Computed values

We ran r2SCAN molecular dynamics on the recoil ejection of Hf from the surface of hydroxylated m-HfO2 (001) with bridging OH at 7.6 per nm² (kick along the outward normal to the Hf atom, which has 6 Hf-O bonds to the surface and lies 1.70 Å below the highest atom, 1.06 nm² cell at 0 K, one trajectory after a recoil of 12.63 eV, the departing fragment being the kicked atoms with any ligands that hung on them, less any that have broken away) (remark: may be off, as the trajectory didn't conserve energy well) and found that its E⊥ of the departing fragment at 14.8 fs is 10.18 eV, its E⊥ of the departing fragment at 31.3 fs is 7.31 eV, its E⊥ of the departing fragment at 50.8 fs is 5.24 eV, its E⊥ of the departing fragment at 73.3 fs is 3.40 eV, its E⊥ of the departing fragment at 103.3 fs is 1.87 eV and its E⊥ of the departing fragment at 145.3 fs is 0.88 eV.